Ra(AsF6)2 in P1 | r2SCAN+rVV10 | ΔE_hull 0.0 meV per atom | atomisation energy per atom 3.99 eV per atom | crystal density 4.56 g/cc | SOC-corrected formation energy -2.760 eV per atom
sulvanite-type Cu3TaS4 in P-43m, interstitial S | r2SCAN with HSE06 band edges | number of unpaired spins in charge state +1 1 | number of unpaired spins in charge state 0 0.00 | number of unpaired spins in charge state -2 0.00
LiBa3Ru2O9 in Cmcm, (001) surface, ending in half a plane of Li over BaO3 | r2SCAN | E_surf 0.59 J/m2
Mn0.25Zr0.75Pt3 in Pm-3m, cubic, random substitutional alloy | r2SCAN | mean nearest-neighbor Mn–Pt bond distance 2.82 Å | mean nearest-neighbor Zr–Pt bond distance 2.83 Å
tetragonal Mg2SnSiAs4 in I-4, tetragonal, (110) face, MgSiAs2 termination above As and, on the other side, As termination above MgSn | r2SCAN+rVV10 | mean specific surface energy 0.81 J/m2 | surface LUMO depth below the bulk conduction band minimum 0.55 eV | directionally averaged mean tensile surface stress f 0.7 N/m
orthorhombic Sr3Au4Si4 in Immm, orthorhombic, (114) face, Si termination above Si and SrAu | r2SCAN | mean in-plane tensile surface stress 0.2 N/m
tetragonal RhTaO4 in I41md, tetragonal, (100) face, O termination above RhTaO2, from the bulk band edges | r2SCAN | conduction band minimum below the vacuum level 5.12 eV
orthorhombic NbOF3 in Cmcm, orthorhombic, O self-interstitial | HSE06 | (2+/1+) level relative to the valence band maximum 0.43 eV | (2+/1+) level's depth below the conduction band minimum 3.61 eV | (1+/0) level relative to the valence band maximum 1.92 eV | (1+/0) level's depth below the conduction band minimum 2.12 eV | (0/2-) level relative to the valence band maximum 3.14 eV | (0/2-) level's depth below the conduction band minimum 0.90 eV
monoclinic MgZn7O8 in Cm, monoclinic, O self-interstitial | r2SCAN with HSE06 band edges (remark: further charges may be stable) | number of unpaired spins in charge state +1 1 | number of unpaired spins in charge state 0 0.00 | number of unpaired spins in charge state -2 0.00
AgNi(CO3)2 in C2/c, (110) surface, ending in half a plane of O over half a plane of O and C, from the bulk band edges | HSE06 | conduction band minimum below the vacuum level 6.21 eV
InP, Ag migration by the interstitial mechanism, zinc-blende, charge +1 | RPA+ on HSE06's orbitals | activation energy for 3D migration 0.44 eV
Ca(NH3)2(BH4)2 in Pbcn, (001) surface, ending in H over H and N, from the bulk band edges | r2SCAN+rVV10 | conduction band minimum below the vacuum level 0.17 eV